Computed values

Task: estimate the DFT (PBE) result for monoclinic ordered AlP0.375As0.625 [Cm] (Cm configuration, 50% heteroatomic pairs).
Answer: total energy minus that of the Cm configuration in which 46% of pairs are unlike -1.508 meV/atom

Task: estimate the DFT (PBE) result for triclinic ordered GaP0.25As0.25Sb0.5 [P1] (Cm configuration, 54% heteroatomic pairs).
Answer: total energy minus that of the Cm configuration in which 46% of pairs are unlike -21.19 meV/atom

Task: estimate the DFT (PBE) result for InGaAl2Sb4 [P1] (P1 order with 54% unlike pairs) (remark: doubtful: it includes the strain energy of another functional's geometry).
Answer: total energy minus that of the Cm configuration in which 46% of pairs are unlike 3.690 meV/atom

Q: What does Stillinger-Weber (force field) give for triclinic ordered Cd0.25Hg0.25Zn0.5S [P1] (P1 configuration, 54% heteroatomic pairs)?
A: The total energy minus that of the Cm configuration in which 46% of pairs are unlike is -9.435 meV/atom.